harmonic transition-state theory on RPBE//rev-vdW-DF2 predicts that splitting of Al(CH$_3$)$_3$F* into co-products Al(CH$_3$)$_2$F* and CH$_3$* on the (111) face of molybdenum (remark: no saddle, as the path falls straight to the products) has a lg(k$_{fwd}$/s⁻¹) at 200 °C of 10.6, a lg(k$_{fwd}$/s⁻¹) at 300 °C of 11.0, a lg(k$_{fwd}$/s⁻¹) at 400 °C of 11.2 and a log10 of the reverse rate coefficient in s⁻¹ per surface site at 300 °C, for unit coverages of the reacting species of -0.5.
harmonic transition-state theory on optB88-vdW//rev-vdW-DF2 gives the surface step CH$_2$C* + O* → CHC* + OH* on the (10$\bar{1}$5) face of ruthenium (remark: the same calculation in rev-vdW-DF2 missed its lab check on barriers) a log10 of the site-normalized forward rate constant in s⁻¹ at unit coverages, 200 °C of -1.8, a log10 of the site-normalized forward rate constant in s⁻¹ at unit coverages, 300 °C of 0.8, a log10 of the site-normalized forward rate constant in s⁻¹ at unit coverages, 400 °C of 2.7 and a log10 of the reverse rate coefficient in s⁻¹ per surface site at 300 °C, for unit coverages of the reacting species of -0.3.
harmonic transition-state theory on optB88-vdW//rev-vdW-DF2 gives splitting of CH$_3$C(O)CHC(CH$_2$)O* into co-products CH$_3$C(CH)O* and CH$_2$CO* on the (111) face of copper (remark: the same calculation in rev-vdW-DF2 missed its lab check on barriers) a lg(k$_{fwd}$/s⁻¹) at 200 °C of 1.2, a lg(k$_{fwd}$/s⁻¹) at 300 °C of 3.5, a lg(k$_{fwd}$/s⁻¹) at 400 °C of 5.2 and a log10 of the reverse rate coefficient in s⁻¹ per surface site at 300 °C, for unit coverages of the reacting species of 11.3.
harmonic transition-state theory on optB88-vdW//rev-vdW-DF2 gives the reaction Pt(CH3)2(cod)* + H* → Pt(CH3)(cod)* + CH4* on Si-terminated PtSi(011) (axes b < a < c) (cod: 1,5-cyclooctadiene) (remark: the same calculation in rev-vdW-DF2 missed its lab check on barriers) a log10 of the site-normalized forward rate constant in s⁻¹ at unit coverages, 200 °C of 3.0, a log10 of the site-normalized forward rate constant in s⁻¹ at unit coverages, 300 °C of 4.6, a log10 of the site-normalized forward rate constant in s⁻¹ at unit coverages, 400 °C of 5.8 and a log10 of the reverse rate coefficient in s⁻¹ per surface site at 300 °C, for unit coverages of the reacting species of -0.6.
harmonic transition-state theory on rev-vdW-DF2 gives the reaction AlH* → Al* + H* on Al-terminated γ-TiAl(110) (remark: this method missed its lab check on barriers) a lg(k$_{fwd}$/s⁻¹) at 200 °C of 2.7, a lg(k$_{fwd}$/s⁻¹) at 300 °C of 4.5, a lg(k$_{fwd}$/s⁻¹) at 400 °C of 5.7 and a log10 of the reverse rate coefficient in s⁻¹ per surface site at 300 °C, for unit coverages of the reacting species of 6.0.
harmonic transition-state theory on optB88-vdW//rev-vdW-DF2 predicts that the conversion of the adsorbed acetylacetonate complex Al(acac)I to Al(acac)* and I* on RhAl(110) terminated by a mixed aluminum–rhodium layer (acac: acetylacetonate) (remark: the same calculation in rev-vdW-DF2 missed its lab check on barriers; a pose with a barely broken bond is lower; an earlier saddle may be higher) has a lg(k$_{fwd}$/s⁻¹) at 200 °C of 12.9, a lg(k$_{fwd}$/s⁻¹) at 300 °C of 12.9 and a lg(k$_{fwd}$/s⁻¹) at 400 °C of 12.8.
harmonic transition-state theory on RPBE//rev-vdW-DF2 predicts that splitting of CHCHCO* into co-products C$_2$H$_2$* and CO* on the (211) face of rhodium has a lg(k$_{fwd}$/s⁻¹) at 200 °C of 8.6, a lg(k$_{fwd}$/s⁻¹) at 300 °C of 9.4, a lg(k$_{fwd}$/s⁻¹) at 400 °C of 10.0 and a log10 of the reverse rate coefficient in s⁻¹ per surface site at 300 °C, for unit coverages of the reacting species of -1.6.
harmonic transition-state theory on optB88-vdW//rev-vdW-DF2 predicts that the loss of one H atom from adsorbed CHCHCHCHCCHO to the Ir(211) surface, leaving CCHCHCHCCHO* and H* (remark: the same calculation in rev-vdW-DF2 missed its lab check on barriers) has a lg(k$_{fwd}$/s⁻¹) at 200 °C of 4.4, a lg(k$_{fwd}$/s⁻¹) at 300 °C of 6.1, a lg(k$_{fwd}$/s⁻¹) at 400 °C of 7.2 and a log10 of the reverse rate coefficient in s⁻¹ per surface site at 300 °C, for unit coverages of the reacting species of 6.5.
harmonic transition-state theory on optB88-vdW//rev-vdW-DF2 predicts that the bond scission of adsorbed SiCl$_2$SiCl$_3$ that gives SiCl$_3$* and SiCl$_2$* on the Si-terminated (111) surface of NiSi$_2$ (remark: the same calculation in rev-vdW-DF2 missed its lab check on barriers; further bonds break past the saddle) has a lg(k$_{fwd}$/s⁻¹) at 200 °C of 6.8, a lg(k$_{fwd}$/s⁻¹) at 300 °C of 7.8, a lg(k$_{fwd}$/s⁻¹) at 400 °C of 8.6 and a log10 of the reverse rate coefficient in s⁻¹ per surface site at 300 °C, for unit coverages of the reacting species of 5.5.
harmonic transition-state theory on optB88-vdW//rev-vdW-DF2 gives the reaction cyclo[CH2CH2CH2CHCHCH]* → chd* + H* on Si-terminated Mo3Si(110) (chd: 1,3-cyclohexadiene) (remark: the same calculation in rev-vdW-DF2 missed its lab check on barriers) a lg(k$_{fwd}$/s⁻¹) at 200 °C of 1.5, a lg(k$_{fwd}$/s⁻¹) at 300 °C of 3.5, a lg(k$_{fwd}$/s⁻¹) at 400 °C of 4.9 and a log10 of the reverse rate coefficient in s⁻¹ per surface site at 300 °C, for unit coverages of the reacting species of 7.5.
harmonic transition-state theory on rev-vdW-DF2 gives the formation of CH$_2$* and an adsorbed oxygen atom from HCHO* on silicon-terminated C49-type TiSi$_2$(021) (Miller indices for a < c < b) (remark: this method missed its lab check on barriers; the surface itself rearranges) a lg(k$_{fwd}$/s⁻¹) at 200 °C of 7.8, a lg(k$_{fwd}$/s⁻¹) at 300 °C of 8.8 and a lg(k$_{fwd}$/s⁻¹) at 400 °C of 9.5.
harmonic transition-state theory on rev-vdW-DF2 predicts that the reaction C2H4* → CH2CH* + H* on Si-terminated NbSi2(10-12) (remark: this method missed its lab check on barriers) has a lg(k$_{fwd}$/s⁻¹) at 200 °C of 5.5, a lg(k$_{fwd}$/s⁻¹) at 300 °C of 6.9, a lg(k$_{fwd}$/s⁻¹) at 400 °C of 7.9, a log10 of the reverse rate coefficient in s⁻¹ per surface site at 300 °C, for unit coverages of the reacting species of 4.3 and a base-10 logarithm of the reactive sticking coefficient at 300 °C of -0.6.